First-principles data

γ-molybdenum ditelluride by r²SCAN+rVV10 -> total magnetic moment per atom 0.00 μB/atom
thoreaulite (O6SnTa2) by r²SCANh -> total magnetic moment per atom 0.00 μB/atom
B6Be2ScZr3 (space group P6/mmm) by r2SCAN -> total magnetic moment per atom 0.00 μB/atom
AsGe2Si (space group R-3m) by r²SCAN+D4 -> total magnetic moment per atom 0.00 μB/atom
germanium telluride (space group P63mc) by r²SCAN+D4 -> total magnetic moment per atom 0.00 μB/atom
AlF6La (space group R-3m) by r2SCAN -> total magnetic moment per atom 0.00 μB/atom
Al13Bi3Sb10SrTe (space group P3m1) by r²SCANh -> total magnetic moment per atom 0.00 μB/atom
Ga3S2Se (space group C2/m) by HSE06+D3 -> total magnetic moment per atom 0.00 μB/atom